Computed values

formula  space group  system  method  remark  result
gaseous Mo(EtCp)(CO)2(NO)⁺  -  cation of: dicarbonyl(ethylcyclopentadienyl)(nitrosyl)molybdenum  ωB97M-V//ωB97X-D3(BJ)  -  multiplicity of the most stable spin state 2
bare α-Al2O3(0001) slab  -  ordered monolayer of the thiol C12H26S (R-SH → RS* + H*, R = dodecyl, H* on a surface anion), 2.56 molecules/nm², 1 per cell  r²SCAN+rVV10 on rev-vdW-DF2 geometries  not checked against measurements  per-molecule reaction energy ΔEr (from the uncoated surface and gaseous reactant, ΔEr < 0 favorable) -2.43 eV
nickel monosilicide (NiSi)  No. 62  freestanding 1.17 nm (010) film, thickness of 7 atomic planes  PBEsol on rescaled r²SCAN geometries  this method missed its lab check on elements' work functions  work function 4.83 eV
gas-phase reaction SnCl2(OiPr)2 → SnCl2(OiPr) + OiPr  -  -  a collision-limit estimate on PBE0-D3(BJ)  not checked against measurements  log10 of an upper bound on the high-pressure rate constant in s⁻¹ at 200 °C -11.2; log10 of an upper bound on the high-pressure rate constant in s⁻¹ at 300 °C -5.6; log10 of an upper bound on the high-pressure rate constant in s⁻¹ at 400 °C -1.7